Calculated properties

Ir5Cd (P4/mmm), on the lattice of Pt5Cd; PBEsol (remark: without LO-TO splitting); highest phonon wavenumber at q = 0 (without LO–TO splitting) 188 1/cm
cinnabar-type HgSe (P3221), +3% biaxial strain in the (11-20) plane; mBEEF; calculated electronic band gap 1.28 eV [expt.: unstrained HgSe (F-43m): band gap = 0.0 eV (zero-gap material)]
WMoSi2C4 (P3m1, No. 156), -1% uniaxial strain along [0001]; WC; density of electronic states g(E) within roughly 0.2 eV on either side of the Fermi level 0.379 states/eV per atom
CrNi3Zn2 (P4/mmm, No. 123); PBEsol; density of electronic states g(E) within roughly 0.2 eV on either side of the Fermi level 0.678 states/eV per atom; Voigt–Reuss–Hill shear modulus 91.01 GPa; Young's modulus (Voigt–Reuss–Hill average) 236.6 GPa; elastic stiffness constant C11 347.0 GPa; elastic stiffness constant C12 83.19 GPa; elastic stiffness constant C13 163.4 GPa